Formula & Space group & System & Functional & Remark & Result \\
\hline
Sb6TeO12 & R-3 & - & HSE06+D3 & - & volume 16.7 Å³ per atom \\
WLa2N4(010) surface & Fddd & 13.3 Å slab & HISS & - & computed smallest direct gap 2.585 eV \\
Ag4Rb2S3 & C2/m & point defect Pb_Ag (8-fold site), 12.5% Pb-doped & PBEsol+D3 & doubtful & net spin moment of the cell 0.000 μB; largest spin moment on one atom 0.000 μB \\
wurtzite-stannite ZnAg2SiS4 & - & point defect Ga_Si, 1 of 4 replaced & PET-OMat-S (machine-learned potential) & - & substitution energy 0.40 eV \\
SiS2 & P2_1/c & point defect Pb_Si, 1 of 12 replaced & DD-r²SCANH & - & computed widest gap near the Fermi level 3.342 eV; computed gap between filled and empty levels 3.342 eV \\
WTaN2(110) surface & Cmc2_1 & 8.1 Å slab & r²SCAN & - & surface energy 2.32 J/m² \\
Hg2CdZn2Se2Te3 & P1 & - & PBEsol & doubtful: the gap is so narrow that the bands may be crossed or inverted & computed band gap 0.03 eV \\
TaZr2TiSe8 & C2/m & point defect Vac_Se (q = 0) (site 4 of 4), calculated in a cell of 24 atoms & HSE06+D3(BJ) & - & density of states within about 0.4 eV of the Fermi level 0.391 states/eV per atom \\
Ru3NbTaTi & P4mm & point defect Ta_Ru (q = 0) (next to 4 Nb, 5 Ru and 4 Ta), 24-atom supercell, elemental reference states & PBEsol & - & defect formation energy 0.38 eV \\
Ga2In6Sr & P4/mmm & point defect Zn_Ga, 1 of 8 replaced & r²SCAN & - & density of states within about 0.4 eV of the Fermi level 0.413 states/eV per atom \\
Ti8C4O3 & C2/m & point defect S_C (site 3 of 3), 1 of 8 replaced & r²SCAN & - & density of states within about 0.4 eV of the Fermi level 0.449 states/eV per atom \\
Heusler GaRu2V & - & - & r²SCAN+SOC & - & density of states within about 0.2 eV of the Fermi level 0.140 states/eV per atom \\